Computed values

Formula, Space group, Method, States at the Fermi level per eV per atom of its element (Y 4d), States at the Fermi level per eV per atom of its element (Rh 4d), States at the Fermi level per eV per atom of its element (Cu 3d), States at the Fermi level per eV per atom of its element (Si 3p)
Y2Rh5CuSi2, P4/mbm, r2SCAN meta-GGA, 0.30, 0.34, 0.10, 0.21